DFT results

PdIrCo3 (P2/m); PBE; density of electronic states g(E) within roughly 0.4 eV on either side of the Fermi level: 1.107 states/eV per atom; spin polarisation near the Fermi level: -47.78 %; max. atomic spin moment ms: 1.994 Bohr magnetons
C-type yttrium oxide, neutral vacancy on the Y sublattice (site 1 of 2), cell size N_atoms = 40; WC; total spin magnetic moment of the cell: 3 Bohr magnetons; max. atomic spin moment ms: 0.373 Bohr magnetons
AuTlI4 (P21/c); rev-vdW-DF2; a-axis length: 8.251 angstrom; b lattice parameter: 4.853 angstrom; length of lattice vector c: 13.85 angstrom; ρ_calc: 6.316 g/cm3; mean distance to the closest neighbouring atom: 2.803 angstrom; conventional unit cell angle β: 120.5 degrees
B3 aluminum arsenide, neutral Li interstitial defect, 32-atom supercell, As-rich conditions; PBE+D3(BJ) (remark: doubtful: it includes the strain energy of another functional's geometry); E_form: 0.4 eV
LaMn2Ge2(101) surface (I4/mmm, no. 139), 11.3-Å-thick slab; LDA (remark: doubtful: it includes the strain energy of another functional's geometry); surface energy γ: 1.8 J/m2
ordered Ba0.5Sr0.5Al4 (C2/m, no. 12); PBE+D3(BJ); density of electronic states g(E) within roughly 0.4 eV on either side of the Fermi level: 0.288 states/eV per atom
MgAu2Al (P63/mmc, no. 194); PBE; B0: 100 GPa
BiSbS2I2 (Pmc21, no. 26), Ge at the Bi position, 1 out of 4; PBE+D3(BJ); theoretical max. energy gap near EF: 1.319 eV; theoretical highest occupied to lowest unoccupied eigenvalue gap: 0.000 eV